Computed values

At the Meep, on r2SCAN+rVV10 level, PTeSe3 [R3m] shows an extinction ratio of the wire-grid polariser at a wavelength of 193 nm of 1.0 dB and a transmittance of the wire-grid polariser at a wavelength of 193 nm of 14 %.
According to DFT (r2SCAN), CaCo2P2(103) surface [I4/mmm] has an electron work function of 3.68 eV.
At the DFT (r2SCAN) level, BaErCd4 [P6/mmm] shows a bulk modulus B of 43 GPa.
According to DFT (r2SCAN), Zr3Ru(210) surface [I-42m] has an electron work function of 3.75 eV.
At the DFT (r2SCAN) level, Ti2TaC3 [P-3m1] shows a density of 8.25 g/cc, an E_hull (compound itself excluded from the hull) of 20 meV atom⁻¹, an energy of cohesion of 7.62 eV/atom and a total density of states (TDOS) at E_F of 0.23 per eV per atom.
At the hybrid DFT (HSE06) level, Ba2Cu2ZrSe5 [C2/m] shows a mean atomic volume of 25.3 Å^3/atom.
At the DFT (r2SCAN) level, Th5Ge4As [Immm] shows a theoretical E_gap of 0.00 eV.
According to r2SCAN, for the best-conducting or the mean polarisation, Fe2Co3Si [Cmmm] (remark: above a zero of ε1 at 1.20 eV that is too damped to count) has a lowest plasmon energy for the most conductive or the average polarisation of 18.13 eV.
At the DFT (r2SCAN) level, ScCoRu [Imma] (remark: the magnetic order is undecided) shows a site magnetic moment (max.) of 1.58 μB, a magnetisation μ_0M of 0.00 T, an absolute spin polarisation at the Fermi level of 0.00 % and a min(E_non-FM) − E_FM of -3 meV per magnetic atom.
According to DFT (r2SCAN), cubic Laves phase CaRh2 has a mean atomic volume of 17.6 Å^3/atom.
According to DFT (r2SCAN), CaAg3Ga2(131) surface [Cmmm] has a surface energy σ of 0.89 J/m².
At the r2SCAN+U level, NiAlW2O8 [P1] shows a shear modulus of 96 GPa and a modulus of elasticity of 249 GPa.